First-principles data

Formula, Symmetry, Case, Method, Remark, Work function [eV]
trigonal Nb-Ru compound Nb₂Ru, "P3̄m1, No. 164", "(101̄0) surface, 11.7 Å slab", DFT (LDA), -, 4.2
rhombohedral La₂CoRhO₆ (lanthanum cobalt rhodium oxide), "R3̄, No. 148", "(112̄0) surface, 11.2 Å slab", DFT-PBEsol, doubtful, 4.8
MoRu6Al5, Immm, "(001) surface, 6.3 Å film", DFT (LDA), -, 4.8
Mn2FePtNi2, P4mm, "(110) surface, 5.8 Å film", DFT-PBEsol, -, 4.8
Ag-Au-Cu-Sn compound AgAuCuSn, -, "(010) surface slab, around 9 Å in thickness, indices relative to the ordered structure's axes, outermost Ag exchanged for Ni", DFT-r2SCAN, -, 4.6
tetragonal Ba-Ca-Ag compound Ba₄CaAg, "P4/mmm, No. 123", "(110) surface, 11.6 Å slab", DFT-HSE06, -, 2.3
monoclinic Mg-Rh-Zn compound MgRh₂Zn₃, "P2₁/m, No. 11", "(010) surface, 6.0 Å slab", DFT-r2SCAN, -, 4.5
AgZn4, I4/m, "(110) surface, 8.7 Å film", DFT-r2SCAN, -, 4.2